Task: estimate the DD-RSH-CAM result for ordered Mg₀.₅Zn₀.₅Te in P4̄m2 (+0.5% biaxial strain in the (100) plane).
Answer: calculated minimum direct band gap 2.707 eV

Q: What does HSE06 give for ScGa2AlN4 in P-42m (-2.4% biaxial strain in the (100) plane)?
A: The calculated minimum direct band gap is 4.202 eV.